Simulation summary

According to DFT-PBEsol, trigonal LaYO$_{3}$ (lanthanum yttrium oxide) (P3m1) (under uniaxial strain of +2% in the [11$\bar{2}$0] direction) has an avg. transverse strain ε$_{T}$ of -0.796 %.
According to DFT-PBE, rhombohedral NbLiS$_{3}$ (R$\bar{3}$c) (at 16 GPa) (remark: doubtful) has a density of electronic states g(E) within roughly 0.2 eV on either side of the Fermi level of 0.111 states/eV per atom.
According to DFT-PBEsol, a freestanding sheet of MoNbTe$_{4}$ has a density of electronic states g(E) within roughly 0.2 eV on either side of the Fermi level of 0.749 states/eV per atom.
According to DFT-r2SCAN, GaAlSb2 (P3m1) has an atomic volume of 29.1 Å^3/atom.